Computed values

compound; system; functional; remark; segregation energy from an interstitial site in bulk Ru (negative if bound) [eV]
hcp-Ru STGB (202̄1)[12̄10] with C solute; substituting for Ru 1.9 Å from the boundary plane, one solute atom per 0.72 nm²; r2SCAN; this method missed its lab check; 0.23